Formula; Space group; System; Theory; Remark; Result
bare Ru(10-10); -; H2 adsorbed, 0.92 nm² cell, gas at 10 Pa; transition-state theory on rev-vdW-DF2//r2SCAN+rVV10; "this method missed its lab check on desorption; its electronic state is in doubt; r2SCAN+rVV10's magnetism here may be an artefact; the adsorbed molecule has a nearly broken bond"; log10 of the fractional coverage of physisorbed or chemisorbed intact molecules in equilibrium with the gas at 250 °C, not counting reactions -4.1
thermal ALD of RuSi on Ru/Si-terminated CsCl-type RuSi(110) from Ru(Me-amd)2(CO)2, then SiH2Cl2; -; doses: 10 Pa for 2 s then 100 Pa for 10 s, with 5 s purges, Me-amd: N,N'-dimethylacetamidinate; a mean-field microkinetic model on rev-vdW-DF2 (worse than guessing on published processes); "this model missed its lab check; growth from the precursor alone may be false; the model has no sink for the precursor's carbon, so any that stays limits growth; some by-products' volatility is assumed; saturation is unsure, as dense layers rebuild the surface; no growth of RuSi, with solid Si3N4 favoured; that may be false, as this functional puts deposition too far uphill; not yet steady"; "net Ru atom uptake per ALD cycle at 100 °C 0.0091 atoms/nm²; net Si atom uptake per ALD cycle at 100 °C 0.014 atoms/nm²; net Ru atom uptake per ALD cycle at 300 °C 0.0060 atoms/nm²; net Si atom uptake per ALD cycle at 300 °C 0.0090 atoms/nm²"
an isolated pair of neutral Zn and W atoms; -; lowest electronic state found, relative to the separate atoms; scalar-relativistic LDA; not checked against measurements; "E_int at R = 0.35 Å 7780.1 eV; E_int at R = 0.4 Å 5244.7 eV; E_int at R = 0.45 Å 3666.4 eV; E_int at R = 0.5 Å 2631.4 eV; E_int at R = 0.6 Å 1399.9 eV; E_int at R = 0.7 Å 758.6 eV"
the reaction CH2C(C)O* + O* → CHC(C)O* + OH* on Rh(211); -; -; rev-vdW-DF2; -; "stretched C-H bond length in the TS geometry (bond breaking) 1.51 Å; H···O distance in the TS geometry (bond making) 1.16 Å; absolute value of the transition-state imaginary frequency, frozen slab 1147 cm-1; q_Bader(ads) at the TS -1.30 e; ΔZPE‡ (forward) -0.17 eV"
amorphous In-Ga oxide (In:Ga = 1:1); -; "O atom (neighbours Ga at 1.81 Å (which has 4 O), In at 2.06 Å (6 O), In at 2.30 Å (6 O); 2.9 Å from the defect) at an O vacancy (charge 0; the missing O was bonded to 1 In and 2 Ga; nearest metals Ga at 1.6 Å, In at 2.2 Å, Ga at 3.1 Å, Ga at 3.7 Å and In at 3.8 Å)"; r2SCAN with half a core hole; "such values missed their lab check; a learned potential made the glass"; "shift in the O K-edge absorption threshold with respect to the same atom without the defect 0.02 eV; O K-edge absorption centroid shift relative to the same atom without the defect -0.34 eV"
manganese–platinum neutral-atom pair in isolation; -; spin-polarized (unrestricted), lowest state found; scalar-relativistic r2SCAN; -; "net number of unpaired spins at a separation of 1.3 Å 1; net number of unpaired spins at a separation of 1.4 Å 5; net number of unpaired spins at a separation of 1.5 Å 5; net number of unpaired spins at a separation of 1.6 Å 5; net number of unpaired spins at a separation of 1.8 Å 5; net number of unpaired spins at a separation of 2 Å 5"
bare monoclinic ZrO2(-111); -; "surface Zr atom (bonded to 6 O and H, and to Si of the adsorbate; 1.3 Å below the adsorbate-free surface's top heavy atom) beside reacted Si2H6 (split into SiH3 (on O) and SiH3 (on Zr)), coverage 0.75 per nm²"; r2SCAN ΔSCF on r2SCAN+rVV10 geometries; "its lab check passed, but had no case like this; other products may be lower; less sure for a transition metal in a compound"; initial-state component of the Zr 3d5/2 binding energy shift with respect to the substrate line 0.05 eV
clean (010) face of orthorhombic NiSi (Pnma, shortest axis b); -; Cl atom (bonded to Al) of intact adsorbed AlCl3, surface concentration Γ = 0.89 nm⁻²; RPBE ΔSCF on r2SCAN+rVV10 geometries; "its lab check passed, but had no case like this; the thin slab distorts; the surface is metastable, as it has a lower form; a charge-transfer final state, so the main line may lie higher"; BE(Cl 2p3/2) relative to the Fermi edge with single-line experimental calibration 198.95 eV
the aqueous cleavage of the Al-O bond of Al(OH)2(H2O)-OAl(OH)2(H2O) (a cluster model of Al2O3) by HCl; -; 3 further explicit waters, etchant at 1 mol/L, its parts already together, a path on which the metal first binds the new group; ωB97M-V/SMD//B3LYP-D4; "this method missed its lab check; includes the metal's uptake of water; the metal may hold too few waters; forms with a further bridge, which can be much lower, were left out"; "electronic energy ΔE of the prereaction complex referenced to the free reactants -135.5 kJ/mol; relative electronic energy of TS1 (Al–Cl bond forming, separated reactants = 0) -79.3 kJ/mol; electronic energy of the pre-cleavage intermediate bearing a new non-water ligand on the metal, referenced to the free reactants -120.5 kJ/mol; ΔE_elec of the Al–O bond-breaking transition state TS2 vs. separated reactants -72.3 kJ/mol; E_elec(PC) rel. to isolated reactants -85.7 kJ/mol"
monoclinic HfO2; P21/c; S on O's site, on the O site with 3 Hf neighbours at a mean 2.08 Å, net spin 0 μB at charge +8 and 1 μB at charge +7; HISS; "it has rearranged away from the named sites; the same atoms are lower as another defect; one charge is never the lowest (negative U); an unsure charge correction; the host also self-traps holes; such values missed their lab check"; vertical optical ionization energy, hole to the valence band, initial charge state +8 4.68 eV
CH2C(O)CHC(CH2)O/Pt(111); -; -; rev-vdW-DF2; -; "q_ads (Bader) -0.45 e; ΔΦ_ads at an area of 1.29 nm² per adsorbate -0.58 eV; highest harmonic vibrational frequency of the adsorbate 3106 cm-1"
bare, unpassivated (110) RuAl; -; "surface Ru atom (bonded to 6 Al and 4 Ru, and to C of the adsorbate; 0.1 Å above the adsorbate-free surface's top heavy atom) beside reacted GaMe3 (split into CH3Ga (on Ru), CH3 (on Ru) and CH3 (on Al and Ru)), surface concentration Γ = 1.00 nm⁻²"; PBEsol ΔSCF on r2SCAN+rVV10 geometries; "its lab check passed, but had no case like this; its calibration, in a metal, may not carry over; other products may be lower"; BE(Ru 3d5/2) relative to the Fermi edge with single-line experimental calibration 278.80 eV
a 3-atom Nb cluster on Si(111), with one H on each top Si atom; -; lowest form found, including any reaction with the surface; rev-vdW-DF2; "the same calculation in r2SCAN+rVV10 missed its lab check; it reacts with the surface, and a lower structure may well be missing; the program warned about an electronic state"; average binding energy per atom of the supported cluster, free-atom reference (positive = bound) 5.75 eV
gas-phase dissociative ionization e⁻ + VCl3(SMe) → VCl2(SMe) + Cl⁺ + 2 e⁻; -; -; PBE0-D3(BJ)//ωB97X-D3(BJ); not checked against measurements; thermochemical threshold E_th(0 K) 16.28 eV
hydroxyl-terminated α-Al2O3(0001) at a bridging OH coverage of 15.3 nm⁻²; -; "N atom (in C10H24MoN3; bonded to C and Mo; accepting an H bond from O; one of 2 alike) of the adsorbed product of the step O-H* + Mo(NtBu)2(NMe2)2 → O-Mo(NtBu)2(NMe2)* + HNMe2, surface concentration Γ = 0.73 nm⁻²"; PBEsol ΔSCF on r2SCAN+rVV10 geometries; "its lab check passed, but had no case like this; the product may have lower forms"; binding energy E_b of the nitrogen 1s level with respect to the vacuum level of the surface without adsorbates (calibrated to one measured line) 401.75 eV
hcp Ru(0001) / 7 atomic planes of N-terminated rock-salt TiN(111) / bcc Mo(110) junction; -; lowest layer named first, shared in-plane supercell holding 15:12:14 surface cells, peak strain 3.8%, angle between close-packed rows across the lower interface 19°, across the upper 0°; LAK + Landauer transport; "the same calculation in r2SCAN missed its lab check on sharp joins of pure metals; an idealized interface"; "resistance-area product 2.81 fΩ m²; ⟨R⟩ for electrons impinging from the bottom Ru lead 83.3 %; electron reflection coefficient R (mean), top Mo side incidence 75.5 %; Landauer–Büttiker conductance per unit area 0.2826 ×10¹⁵ S/m²"